First-principles data

LDA gives Cs2MgBr4 [I4/mmm] a mh* (harmonic average over directions) of 1.061 m0, a polycrystalline shear modulus in the Voigt-Reuss-Hill approximation of 8.24 GPa, an isotropic Young's modulus in the Voigt–Reuss–Hill (VRH) scheme of 22.04 GPa, a c11 of 42.24 GPa and a c12 of 11.43 GPa.

PBEsol gives Pd5Cu2Sb (100) [I4/mmm] (10.1 Å film) a calculated band gap Eg of 0.0 eV.